First-principles data

| Formula | Space group | lab value | Functional | Remark | B$_0$ [GPa] |
|---|---|---|---|---|---|
| monoclinic W$_4$Ta$_3$Mo | Pm | - | PET-OMat-S (machine-learned potential) | - | 239 |
| tetragonal CdAlGaTe$_4$ | I-4 | - | PET-OMAD-S (machine-learned potential) | - | 29 |
| cubic CsScCl$_3$ | Pm-3m | - | PET-MAD-S 1.6 (machine-learned potential) | - | 38 |
| tetragonal BaSrTiSnO$_6$ | I-4 | - | rigid-ion Morse (force field) | doubtful | 160 |
| hexagonal VNbC$_2$ | P-6m2 | - | PET-OMat-S (machine-learned potential) | - | 292 |
| orthorhombic Ni$_2$CuSn | Cmcm | - | MACE-MPA-0 (machine-learned potential) | - | 145 |
| tetragonal NbRu$_2$Al | P4/mmm | - | PBE | - | 222 |
| monoclinic MgSiO$_3$ | C2/m | MgSiO3 (perovskite, Pnma): bulk modulus 264 GPa (298 K, adiabatic, Brillouin scattering) | PBEsol | - | 171 |
| Pb3Sn3S3Te2Se | Cm | - | SevenNet-0 (machine-learned potential) | - | 30 |
| cubic BaSrZr$_2$O$_6$ | Fm-3m | - | MACE-MPA-0 (machine-learned potential) | - | 153 |
| ThSc3 | Pm-3m | - | PBEsol | - | 56 |
| In4GaSb5 | Imm2 | - | PBEsol | - | 44 |
| monoclinic HfZr$_2$S$_6$ | C2/m | - | PET-OMat-S+D3(BJ) (machine-learned potential) | - | 42 |
| orthorhombic TiNb$_2$C$_3$ | Immm | - | SevenNet-0 (machine-learned potential) | - | 285 |
| orthorhombic PdPtGe$_2$ | Pmn2$_1$ | - | SevenNet-0 (machine-learned potential) | - | 122 |
| cubic HfCoSi | F-43m | - | PET-OMat-S (machine-learned potential) | - | 144 |
| orthorhombic MgCdZn$_2$O$_4$ | Amm2 | - | PBE | - | 104 |
| triclinic Ga$_4$Sc$_2$AlInO$_{12}$ | P1 | - | SevenNet-0 (machine-learned potential) | - | 141 |
| monoclinic Ga$_5$AlSb$_5$P | Cm | - | PET-MAD-S 1.6 (machine-learned potential) | - | 52 |
| Mo | Im-3m | bulk modulus 272.5 GPa (bcc) | r2SCAN | - | 272 |
| rhombohedral Li$_2$MgAg$_4$Zn | R-3m | - | PBE | - | 59 |
| tetragonal HfZrCrN$_3$ | I4mm | - | PBE | - | 226 |
| Cl6CsInLiRb | F-43m, cubic | - | PBEsol | - | 24 |
| rhombohedral Cd$_2$Hg$_2$ZnTe$_5$ | R3m | - | PET-OMAD-S (machine-learned potential) | - | 42 |